## BrCsF2Sn (space group No. 8), +1.5% axial strain in the [010] direction
hybrid DFT (HSE06) results
calculated smallest direct gap: 3.815 eV